| Compound | System | Functional | Remark | Result | measured |
|---|---|---|---|---|---|
| orthorhombic BaTiO3(010) grown on cubic InSb(110) | - | r2SCAN+rVV10 with HSE06 band edges | - | valence band discontinuity ΔEv (positive if higher in the film) -3.10 eV; conduction band discontinuity ΔEc (positive if higher in the film) 0.33 eV | - |
| crystalline Mo3Pt/ZrO2 stack, with 4.5 interfacial O atoms per nm² | - | r2SCAN meta-GGA | a learned potential made the glass | metal work function after separation from the dielectric 5.296 eV; work of separation with slabs frozen at the interface geometry 2.877 J/m² | - |
| selenium substitution for arsenic at the TiN(001)/In0.5Ga0.5As(001) interface | incorporated dose: 1.44x10^14 at/cm2 | HSE06 hybrid DFT | the reference site may not be converged; an idealized interface; the same calculation in r2SCAN failed its lab check on Si and Ge | energy of segregation to the interface from within In0.5Ga0.5As -1.21 eV | - |
| GaN–Tm0.7La0.3O1.5 interface | - | dielectric-dependent PBE0 | a learned potential made the glass; 4f levels left out | computed insulator band gap 5.451 eV | - |
| Zn(0001) coating on Ca-ended CaZrO3(010) | - | r2SCAN+rVV10 | this method failed a lab check: a work of adhesion's change between two substrates | ideal work of separation (W_sep) 0.81 J/m²; work of adhesion (lesser of the work of separation and twice the metal surface energy) 0.81 J/m² | - |
| GaN–In2Si2O7 interface | - | r2SCAN meta-GGA | a learned potential made the glass | insulator density 4.184 g/cm3; optical dielectric constant of the insulator 2.917 | - |
| rhombohedral Y2C(0001)/trigonal SrSb2O6(11-20) stack | - | r2SCAN+rVV10 | this method failed a lab check: work of separation | separation work 4.52 J/m² | - |
| cubic LaAlO3(110) contacted by tetragonal ZrH2(101) | - | r2SCAN+rVV10 with HSE06 band edges | this method failed a lab check: a barrier's change between two metals on one substrate | Schottky barrier height for electrons 0.60 eV; Schottky barrier height for holes 4.27 eV | - |
| Ir(001) coating on MgO(001) | - | r2SCAN+rVV10 | this method failed a lab check: a work of adhesion's change between two substrates | ideal work of separation (W_sep) 1.16 J/m²; work of adhesion (lesser of the work of separation and twice the metal surface energy) 1.16 J/m²; equilibrium wetting angle θeq 132 deg | - |
| ErSi on Si(110), with segregated Se | - | r2SCAN with HSE06 band edges | this method failed its lab check; 4f levels left out | Schottky barrier height for electrons 0.50 eV; Schottky barrier height for holes 0.61 eV | - |
| P63/mmc Nb2GaC(0001) on P-4m2 AlInP2(112) [zincblende (110)] | - | r2SCAN+rVV10 with HSE06 band edges | this method failed a lab check: a barrier's change between two metals on one substrate | Schottky barrier height for electrons 0.63 eV; Schottky barrier height for holes 1.56 eV | - |
| tetragonal Nb5Se4(100)/SiC(110) [F-43m] stack | - | r2SCAN+rVV10 | - | smallest cross-interface atomic separation 1.95 Å; interfacial dipole -0.95 eV | - |
| GaN–Zr0.6Si0.4O2 interface | - | r2SCAN with hybrid band edges | a learned potential made the glass; this method failed a lab check: barrier for electrons | conduction-edge offset (insulator relative to the semiconductor) 2.077 eV | - |
| cubic InAs(100) grown on tetragonal CdSnAs2(100), coincidence cell 3 | - | r2SCAN+rVV10 with HSE06 band edges | not checked against measurements | valence band discontinuity ΔEv (positive if higher in the film) -0.07 eV; conduction band discontinuity ΔEc (positive if higher in the film) 0.03 eV | - |
| tetragonal Ca4Bi2O(001) grown on tetragonal ZnP2(001) | - | r2SCAN+rVV10 with HSE06 band edges | - | valence band discontinuity ΔEv (positive if higher in the film) 1.83 eV; conduction band discontinuity ΔEc (positive if higher in the film) 0.63 eV | - |
| orthorhombic BaCl2(001) grown on cubic SrTiO3(100) | - | r2SCAN+rVV10 with HSE06 band edges | - | valence band discontinuity ΔEv (positive if higher in the film) -0.37 eV; conduction band discontinuity ΔEc (positive if higher in the film) 2.55 eV | - |
| Ga2AsSb(001)–Re interface | - | r2SCAN with HSE06 band edges | this method failed a lab check: a barrier's change between two contacts on one III–V crystal; this method failed a lab check: a barrier's change between two nitrides or other such compounds on Si or Ge | Schottky barrier height for electrons 0.13 eV; Schottky barrier height for holes 0.28 eV | - |
| 6H-SiC(0001)–Au3Cu interface | - | r2SCAN with HSE06 band edges | this method failed its lab check | Schottky barrier height for electrons 1.37 eV; Schottky barrier height for holes 1.54 eV | - |
| AlGaN2(0001)–Ta3Sb interface | - | r2SCAN with HSE06 band edges | this method failed its lab check | Schottky barrier height for electrons 1.29 eV; Schottky barrier height for holes 2.89 eV | - |
| Fddd TiGe2(111) on Cmcm SnSe(111) | - | r2SCAN+rVV10 | this method failed a lab check: work of separation | separation work 0.74 J/m² | - |
| interface of InGaN (In fraction 0.25) with InGaN (In fraction 0.125) (substrate: Mg0.25Zn0.75O(0001)) | - | HSE06+SOC | this method failed a lab check: barrier for holes | valence band discontinuity ΔEv (positive if higher in the first layer) 0.108 eV | - |
| tetragonal AgGaTe2(110) contacted by monoclinic TaSb2(20-1) | - | r2SCAN+rVV10 with HSE06 band edges | this method failed a lab check: a barrier's change between two metals on one substrate | Schottky barrier height for electrons 0.61 eV; Schottky barrier height for holes 0.45 eV | - |
| orthorhombic ScAlN2(100) [wurtzite (11-20)] grown on cubic InSb(110) | - | r2SCAN+rVV10 with HSE06 band edges | - | valence band discontinuity ΔEv (positive if higher in the film) -1.63 eV; conduction band discontinuity ΔEc (positive if higher in the film) 2.49 eV | - |
| Ta2AlC on c-BN(110) | - | r2SCAN meta-GGA | - | interfacial energy 2.68 J/m² | - |
| PtSSe on MgPSe3 | - | r2SCAN+rVV10 with HSE06 band edges | - | conduction band discontinuity ΔEc (positive if higher in the top layer) -0.296 eV | - |
| P-4m2 Si3Ge(112) [diamond structure (110)] on I-42d ZnSiAs2(110) | - | r2SCAN+rVV10 | not checked against measurements | valence band discontinuity ΔEv (positive if higher in the film) 0.30 eV; conduction band discontinuity ΔEc (positive if higher in the film) -0.57 eV | - |
| I-42d CuGaSe2(110) on Cmc21 Bi2GeO5(110) | - | r2SCAN+rVV10 | - | separation work 0.84 J/m²; smallest cross-interface atomic separation 1.86 Å; interfacial dipole 1.77 eV | - |
| tetragonal FePt(101)/rhombohedral Bi(0001) stack | - | r2SCAN+rVV10 | - | separation work 1.22 J/m²; smallest cross-interface atomic separation 2.83 Å; ΔΦ (film relative to the substrate) 0.66 eV | - |
| diamond(110)–TiAl interface | - | r2SCAN meta-GGA | - | interfacial energy 2.82 J/m² | - |
| Pd(111) coating on rutile-type SiO2(100) | - | r2SCAN+rVV10 with HSE06 band edges | - | Schottky barrier height for electrons 2.73 eV | Pd on SiO2 (amorphous): Schottky barrier for electrons 4.2 eV (film) |
| interface of β-(Al0.25Ga0.75)2O3 with β-Al0.75In0.25GaO3 (substrate: β-Ga2O3(001)) | - | a dielectric-dependent hybrid+SOC | - | conduction band discontinuity ΔEc (positive if higher in the second layer) 0.052 eV; computed Eg(first layer) 5.391 eV; computed Eg(second layer) 5.496 eV | - |
| P6/mmm SrAg5(0001) on R-3m B6P(0001) | - | r2SCAN+rVV10 | - | smallest cross-interface atomic separation 2.21 Å; interfacial dipole -1.73 eV | - |